DFT (LDA) gives VK3O4 in I-42m (-2% biaxial strain in the (001) plane) a calculated band gap of 3.50 eV.
DFT-HSE06 gives KTaAs2 in I-42d a calculated band gap of 1.05 eV.
DFT-HSE06 predicts that AgSr2Sb in R-3m has a calculated band gap of 0.30 eV.
r²SCANh predicts that GaInLi2Te4 in I-4 (at 8 GPa) has a calculated band gap of 2.45 eV.
PBE0 gives SOD-ZnO a calculated band gap of 3.42 eV. In the lab, ZnO (P63mc) shows a band gap of 3.2 eV (300 K).
DFT-HSE06 gives SnFeRuZr in F-43m (+1.6% uniaxial strain along [110]) a calculated band gap of 1.15 eV.
rVV10 predicts that Hf2WSe2Te4 in P3m1 has a calculated band gap of 0.00 eV.
DFT-PBEsol gives YCoP2 in I-4m2 a calculated band gap of 0.00 eV.
DFT-PBEsol gives Ge2N2O in Cmc21 a calculated band gap of 2.76 eV.
DFT-PBEsol gives ZnSn4Te5 in I4 a calculated band gap of 0.00 eV.
DFT-HSE06 predicts that InSc2N3 in Immm has a calculated band gap of 2.26 eV.
DFT-PBEsol gives BiCdRbF6 in P312 a calculated band gap of 4.57 eV.